Computed values

1. SiTeS in C2: HSE06+D3(BJ) V/N 28 Å³/atom
2. CdBiSb (11-20) surface in P3m1, thickness t = 6.4 Å: hybrid DFT (HSE06) (remark: doubtful: it includes the strain energy of another functional's geometry) specific surface energy 0.3 J m⁻²
3. Cd2SnSiAs4 in I-4, Ta substituting for Sn, 1 in 4: DFT (r2SCAN) a-axis length 6.004 angstrom, lattice constant c 11.50 angstrom, mean dopant–neighbour distance over the 4 closest atoms 2.499 angstrom, volume change per atom -0.752 %
4. Be2ZnTe3 in Cc: MACE-MPA-0 (machine-learned potential) enthalpy of formation -0.4 eV atom⁻¹
5. TiSnS4 in Imma: PET-MAD-S 1.6 (machine-learned potential) bulk elastic modulus 46 GPa
6. Ca2Pd2Ag (100) surface in Immm, thickness t = 6.7 Å: hybrid DFT (HSE06) (remark: doubtful: it includes the strain energy of another functional's geometry) specific surface energy 0.9 J m⁻²
7. β-GaS in P63/mmc: PBEsol+D3(BJ) theoretical max. energy gap near E_F 1.541 eV, theoretical HOMO-LUMO energy gap ΔE_HL 1.541 eV [experimental value: band gap 2.5 eV]
8. In3GaP2Sb2 in R3m, neutral In vacancy (next to 4 P), 32-atom cell: DFT (PBEsol) D(E) averaged from about 0.4 eV below to about 0.4 eV above E_F 0.273 states/eV per atom
9. delafossite ScAgO2 (11-20) surface in R-3m, thickness t = 8.0 Å: DFT (PBEsol) specific surface energy 1.1 J m⁻²
10. Pb3SSe2 in C2/m: DFT (r2SCAN) V/N 29 Å³/atom
11. Pd2AuSe3 in P-3m1, neutral Au monovacancy (V_Au), supercell of 36 atoms: r2SCAN+SOC D(E) averaged from about 0.4 eV below to about 0.4 eV above E_F 0.391 states/eV per atom
12. Ga3NP2 in I-4m2, neutral P vacancy, 30-atom cell, from the pure elements: PET-OMat-S (machine-learned potential) formation enthalpy 2.1 eV
13. Hf2MoSi2 (101) surface in P4/mbm, thickness t = 11.4 Å: DFT (PBEsol) D(E) averaged from about 0.2 eV below to about 0.2 eV above E_F 0.517 states/eV per atom
14. W2S3Se in P21/m, sheet, 1 layer: r2SCAN+D3(BJ) (remark: doubtful) valence band maximum below the vacuum level 5.9 eV
15. Co3Al in Fm-3m, (110) surface, 4.0 Å film: HISS theoretical VBM–CBM gap 0.0 eV
16. Ta2SnO6 in C2/c, Sc substituting for Ta, 1 in 8: hybrid DFT (HSE06) (remark: doubtful: it includes the strain energy of another functional's geometry) substitution energy E_sub 1.0 eV
17. PdAgS4 in P2/c: DFT (PBEsol) (remark: without LO-TO splitting) highest phonon wavenumber at q = 0 (without LO–TO splitting) 437 cm-1
18. Ta3Nb4 in I4/mmm: hybrid DFT (HSE06) (remark: doubtful: it includes the strain energy of another functional's geometry) enthalpy of formation 0.0 eV atom⁻¹
19. Ti2Cr2C3 (001) surface in C2/m, thickness t = 14.4 Å: DFT (r2SCAN) (remark: doubtful) spin polarization around the Fermi energy 15.30 %, maximum local spin moment 2.145 μ_B
20. ordered Cd0.2Hg0.8Te (100) surface in I-4m2, thickness t = 4.6 Å: DFT (r2SCAN) valence band maximum below the vacuum level 5.3 eV
21. Zn3SSeTe in Pm, Sb substituting for Te (Sb_Te) (site 1 of 2), sublattice concentration 1/4: TM (remark: doubtful: it includes the strain energy of another functional's geometry) substitution energy E_sub 1.5 eV
22. Mn3Fe3Ni in R3m, Ru substituting for Fe (Ru_Fe) (next to 6 Fe, 5 Mn and 3 Ni), sublattice concentration 1/12: DFT (r2SCAN) (remark: doubtful: the cells may be in different spin or electronic states, so their differences needn't come from the stated change) substitution energy E_sub 0.0 eV
23. SnTe2 (10-10) surface in P-3m1, thickness t = 11.1 Å: rev-vdW-DF2 specific surface energy 0.4 J m⁻²
24. Mg2Cd5STe6 in Cm, Br substituting for Te (Br_Te) (site 5 of 6), sublattice concentration 1/12: MS1 theoretical max. energy gap near E_F 1.068 eV, theoretical HOMO-LUMO energy gap ΔE_HL 0.000 eV